Q: What does HSE06 give for ReBe$_2$ (space group P6$_3$/mmc) (relaxed using the r2SCAN functional)?
A: The ballistic conductance per unit area across the (0001) plane is 0.878 ×10¹⁵ S/m², the ballistic conductance per unit area across the (10-10) plane is 0.716 ×10¹⁵ S/m², the ballistic conductance per unit area across the (11-20) plane is 0.716 ×10¹⁵ S/m² and the ballistic conductance per unit area across the (10-11) plane is 0.773 ×10¹⁵ S/m².

Task: estimate the rev-vdW-DF2//r²SCAN+rVV10 result for an inhibitor layer of (dimethylamino)trimethylsilane (bound by SiMe3(NMe2) + H* → SiC3H9* + C2H7N) on OH-terminated amorphous HfO$_2$ (6.7 OH nm⁻²) (surface cell area 1.19 nm²) (remark: r2SCAN+rVV10 missed its lab check on layers' densities and losses; one patch of a glass that a learned potential made; sensitive to the site).
Answer: reaction energy per molecule for raising the grafting density from 0 to 0.8 nm⁻² -0.89 eV, reaction energy per molecule for raising the grafting density from 0.8 to 1.7 nm⁻² -0.92 eV, reaction energy per molecule for raising the grafting density from 1.7 to 2.5 nm⁻² -0.64 eV and reaction energy per molecule for raising the grafting density from 2.5 to 3.3 nm⁻² -0.32 eV

Q: What does B2GP-PLYP-D3(BJ)//ωB97X-D3(BJ) give for the gas-phase ion-pair formation e⁻ + SiH(OEt)2 → Si(OEt)2⁺ + H⁻ + e⁻ (remark: not checked against measurements)?
A: The thermochemical threshold E$_{th}$(0 K) is 9.41 eV.

Q: What does r2SCAN give for an O atom (bonded to 2 In and 2 Zn; 3.43 Å from the defect) at interstitial H (charge -1; as H on metal; nearest metals In at 1.8 Å, Zn at 2.3 Å, In at 2.8 Å, Zn at 3.0 Å and Zn at 3.1 Å) in amorphous InGaZnO_x (In/Ga/Zn molar ratio 4/2/3) (remark: not checked against measurements; a learned potential made the glass; usually not the lowest form at this charge; without the cell's charged background, about 0.2 eV higher per unit of positive charge; with the core hole its sign may differ)?
A: The initial-state O 1s core-level binding energy shift relative to the O average in the defect-free film is -0.72 eV and the initial-state ΔBE(O 1s) vs. the same atom without the defect is -0.04 eV.

Task: estimate the scalar-relativistic CCSD(T) result for an isolated pair of neutral Ar and V atoms (lowest electronic state found, spin-unrestricted) (remark: unlike r2SCAN's).
Answer: number of unpaired electrons (n$_α$ − n$_β$) at r = 1.8 Å 3, number of unpaired electrons (n$_α$ − n$_β$) at r = 2 Å 3, number of unpaired electrons (n$_α$ − n$_β$) at r = 2.2 Å 3, number of unpaired electrons (n$_α$ − n$_β$) at r = 2.4 Å 3, number of unpaired electrons (n$_α$ − n$_β$) at r = 2.6 Å 3 and number of unpaired electrons (n$_α$ − n$_β$) at r = 2.8 Å 3

Q: What does RPBE//r²SCAN+rVV10 give for the reaction HfCl3* + F* → HfFCl3(g) at the added Hf atom (originally bonded to 6 F) on (100) HfF$_4$ with one additional HfF$_4$ unit (1.52 nm² supercell) (remark: not checked against measurements)?
A: The etch product desorption energy is -0.49 eV.

Task: estimate the HSE06+rVV10 on r²SCAN+rVV10 geometries result for one Cr atom on free-standing pristine monolayer 1H-MoTe2 (remark: not checked against measurements; the top is a crossing of two electronic states; a trap on the path costs more to leave; assumes that the spin changes freely).
Answer: through-plane migration barrier across the sheet from the landing site 1.40 eV

Q: What does TASK on r²SCAN geometries give for R3m InGaZnO$_4$ with 25% of the Zn atoms replaced by Sr (3.1×10²¹ cm⁻³) (Ga/Zn layer-ordered crystal, periodic neutral dopants, pristine r2SCAN cell, no SOC) (remark: not checked against measurements)?
A: The number of mobile carriers per dopant in the bands of the host is 0.00.